First-principles data

RPBE run on Nb-Mo compound Nb3Mo (Fm-3m) (remark: doubtful: it includes the strain energy of another functional's geometry) finished: mixing enthalpy (reference states: Mo and Nb, both in space group Im-3m) = -51.70 meV per atom